First-principles data

Formula	Symmetry	Case	Method	BEEF-vdW energy relative to the lower-energy structure reported in its trial [meV/atom]
hexagonal CaCdSn	P-62m, hexagonal	compare: structure	BEEF-vdW against the same structure relaxed again	2